Simulation summary

Compound & Space group & System & Method & Remark & Result \\
\hline
CrBr2 & C2/m & - & r²SCAN with spin–orbit coupling & - & μ_orb of Br (spins ∥ [1 0.13 −0.87]) 0.002 μ_B; μ_orb of Cr (spins ∥ [−0.41 1 −0.54]) 0.005 μ_B; μ_orb of Br (spins ∥ [−0.41 1 −0.54]) 0.000 μ_B \\
Sc2MnPtC & #123 & - & DFT-r2SCAN & - & Curie–Weiss temperature -839 K \\
V3FeRu & #12 & - & r²SCAN with spin–orbit coupling & - & μ_orb of Fe (spins ∥ [0.11 0 1]) 0.053 μ_B; μ_orb of Ru (spins ∥ [0.11 0 1]) 0.007 μ_B; orbital magnetic moment of iron with spins along the b axis 0.050 μ_B; orbital magnetic moment of ruthenium with spins along the b axis 0.009 μ_B \\
film of a-Nb2O5 on monolayer WS2 & - & - & DFT-r2SCAN & a learned potential made the glass; this method failed its lab check & volumetric mass density of the gate dielectric 3.874 g/cm³; relative permittivity of the insulating film at optical frequencies 4.144 \\
Ag2SnTeS2 & #44 & vacant Ag site (Va_Ag) & DD-RSH-CAM & - & (0/1−) thermodynamic transition level above the valence band edge 0.04 eV; (0/1−) thermodynamic transition level below the conduction band edge 1.19 eV \\
spinel CuCr2Se4 & - & neutral vacant Cr site (Va_Cr), Cr-rich limit & DFT-r2SCAN & ends as Cu on Cr's site, 4.3 Å from a vacancy of Cu & change in total magnetic moment -4.1 μ_B \\
Pt2AuSi4 & #166 & 197Au Mössbauer spectrum & DFT-r2SCAN & - & Au quadrupole splitting -2.45 mm/s; electric field gradient Vzz at Au -23.1 ×10²¹ V/m²; asymmetry parameter η of the Au EFG tensor 0.00 \\
Ca2Pd3Au & #166 & - & DFT-r2SCAN & - & electric field gradient Vzz at Au -30.8 ×10²¹ V/m²; asymmetry parameter η of the Au EFG tensor 0.00; abs(CQ) for Au 408 MHz; highest ν_NQR(Au) 204 MHz \\
VFeNiSi & #216 & - & r²SCAN with spin–orbit coupling & - & magnetocrystalline anisotropy K -0.33 MJ/m³; MAE -0.047 meV per magnetic atom \\
BaSr3Si2 & #26 & - & HSE06 with spin–orbit coupling & - & Sa (undoped, 300 K) -32 μV K⁻¹ \\
C12H11BrN2O & #2 & - & r²SCAN+rVV10 shifted to the HSE06 gap & - & constringence 6.7 \\
SrPtZn2Ge & #44 & - & DFT-r2SCAN & - & electric field gradient Vzz at Pt -6.85 ×10²¹ V/m²; asymmetry parameter η of the Pt EFG tensor 0.17 \\
P6_3/mmc V2AlC(0001) deposited on R3c BiAlO3(11-20) & - & - & r²SCAN+rVV10 with HSE06 band edges & this method failed a lab check: a barrier's change between two metals on one substrate & n-SBH 0.87 eV \\
Sr4RhTaO8 & Cmmm & W on Ta's site, in the growth that favours it most & r²SCAN with HSE06 band edges & - & formation energy in the +1 charge state with the Fermi level at the valence band maximum -0.94 eV; formation energy in the 0 charge state with the Fermi level at the valence band maximum 1.64 eV; formation energy in the -1 charge state with the Fermi level at the valence band maximum 4.66 eV; formation energy in the -3 charge state with the Fermi level at the valence band maximum 11.93 eV \\
Co5Ir & #65 & 193Ir Mössbauer spectrum & DFT-r2SCAN & - & Ir quadrupole splitting 0.22 mm/s; electric field gradient Vzz at Ir 1.36 ×10²¹ V/m²; asymmetry parameter η of the Ir EFG tensor 0.48 \\
C21H13BF2N2S & #2 & - & r²SCAN+rVV10 shifted to the HSE06 gap & - & direct absorption coefficient at 589 nm 12 per μm \\
InSe3 & #1 & - & r²SCAN+rVV10 & - & rms displacement of In along the a axis at 298 K 0.121 Å; rms displacement of In along the b axis at 298 K 0.139 Å; 298 K rms displacement ⟨u_c²⟩^(1/2) of indium atoms 0.144 Å; rms displacement of Se along the a axis at 298 K 0.132 Å; rms displacement of Se along the b axis at 298 K 0.133 Å; 298 K rms displacement ⟨u_c²⟩^(1/2) of selenium atoms 0.131 Å \\
RbCuUS3 & Cmcm & - & DFT-r2SCAN & - & Fermi-level spin polarization 100 % \\
TiGeSe3 & #2 & - & r²SCAN+rVV10 shifted to the HSE06 gap & - & n(0) 3.40; electronic contribution to the dielectric constant 11.8; n(589 nm) 2.70; long-wavelength refractive-index anisotropy 1.152; birefringence Δn at 589 nm 0.753; optical absorption edge at 1 μm⁻¹ (direct transitions only) 1.46 eV \\
KFeUS3 & #63 & - & DFT-r2SCAN & - & U 5f-band center vs. EF (occupied states) -1.06 eV; number of 3p electrons per sulfur atom in filled states 4.7; S 3p-band center vs. EF (occupied states) -3.86 eV \\
Sr3SbO6 & R-3 & - & DFT-r2SCAN & - & Curie transition temperature 76 K; spin-wave stiffness 449 meV Å²; micromagnetic exchange stiffness 1.2 pJ/m \\
ScInO3 & #148 & Cl-on-O substitution (Cl_O), in the growth regime where the defect forms most readily & r²SCAN with HSE06 band edges & - & formation energy in the +1 charge state with the Fermi level at the valence band maximum -1.11 eV \\
Cu2AgAu2Al2 & #12 & 197Au Mössbauer spectrum & DFT-r2SCAN & - & Au quadrupole splitting -0.80 mm/s; electric field gradient Vzz at Au -6.62 ×10²¹ V/m²; asymmetry parameter η of the Au EFG tensor 0.93 \\
ZrTiAl & #63 & - & DFT-r2SCAN & - & Curie–Weiss temperature 28 K \\